{"compound": "LaZrPO6", "space_group": "P312", "method": "DFT (r2SCAN)", "direction-averaged hole mass mh (harmonic mean) [m0]": 1.179}
{"compound": "RbAlSi", "space_group": "P6_3/mmc", "method": "DFT-PBEsol", "remark": "doubtful: the gap is so narrow that the bands may be inverted", "direction-averaged hole mass mh (harmonic mean) [m0]": 0.226}
{"compound": "CsCa4P2As", "space_group": "P4/mmm", "method": "DFT (r2SCAN)", "direction-averaged hole mass mh (harmonic mean) [m0]": 0.590}
{"compound": "MgLiAgTiSe4", "space_group": "I-4", "method": "DFT (r2SCAN)", "direction-averaged hole mass mh (harmonic mean) [m0]": 1.220, "maximum phonon frequency at Γ (simulation cell) [cm-1]": 338.1, "mixing energy relative to MgAg2TiSe4 and MgLi2TiSe4 in the I-4 structure [meV per atom]": -2.793}